Calculations on the reaction SiMe3(NHSiMe3) → SiMe3* + NHSiMe3* (with one of the surface's OH pulled off it and onto the Si, so that the unit has no bond to the surface; SiMe3(NHSiMe3) = hexamethyldisilazane) on amorphous HfO2 with 6.7 OH per nm² (1.19 nm² cell, gas at 10 Pa) with transition-state theory on HSE06-D3(BJ)//r2SCAN+rVV10 (remark: r2SCAN+rVV10 missed its lab check on sticking probabilities; a product has no bond to the surface, and might desorb; one patch of a glass that a learned potential made; the product can fall back, so it assumes a further step that takes 1 s; with estimated vibrations) yield a log10 of the net rate per site in s⁻¹ at 150 °C, ignoring competing reactions of -4.3, a log10 of the net rate per site in s⁻¹ at 250 °C, ignoring competing reactions of -6.1, a log10 of the net rate per site in s⁻¹ at 350 °C, ignoring competing reactions of -7.8 and a log10 of the net rate per site in s⁻¹ at 450 °C, ignoring competing reactions of -9.0.

Calculations on H2O adsorbed on a full inhibitor layer of butyl(dimethylamino)dimethylsilane (bound by SiMe2(nBu)(NMe2) → SiC8H20N* + ½ H2; 2.0 per nm²) on bare W(110) slab (in-plane cell area 1.48 nm², pressure of the gas 10 Pa) with transition-state theory on r2SCAN+rVV10 (remark: this method missed its lab check on layers' densities and losses) yield a lg θeq for molecular adsorption at 250 °C, with no reactions considered of -9.1.

With transition-state theory on rev-vdW-DF2//r2SCAN+rVV10, we obtain for the reaction HfCp(NMe2)3 → Hf(C5H5)(NMe2)2* + NMe2* (HfCp(NMe2)3 = (cyclopentadienyl)tris(dimethylamido)hafnium) at a full inhibitor layer of octylphosphonic acid (bound by OctPO3H2 → PC8H18O3* + ½ H2; 5.4 per nm²) on bare Cu(111) (1.48 nm² cell, gas at 10 Pa) (remark: not checked against measurements; a structure isn't fully relaxed; a surface atom is drawn up, over an unknown barrier; from a constrained structure, not a true saddle; its electronic state is in doubt; the final products' energy is unknown; with estimated vibrations) a log10 of the net rate per site in s⁻¹ at 150 °C, ignoring competing reactions of -47.4, a log10 of the net rate per site in s⁻¹ at 250 °C, ignoring competing reactions of -39.4 and a log10 of the net rate per site in s⁻¹ at 350 °C, ignoring competing reactions of -34.0.

With r2SCAN+rVV10, we obtain for (cyclopentadienyl)tris(dimethylamido)hafnium adsorbed on 4H-SiC(0001), with one OH on each top Si atom (0.98 nm² cell) (remark: not checked against measurements; on the hexagonally stacked one of this polytype's two terraces) a molecular E_ads, negative for exothermic adsorption of -0.78 eV.